Calculations on CeMgF6 (space group Fm-3m) with hybrid DFT (HSE06) yield a computed direct gap Eg^dir of 5.25 eV.
Calculations on CuCoF6 (space group Imma) with r2SCAN+U yield a computed direct gap Eg^dir of 1.58 eV.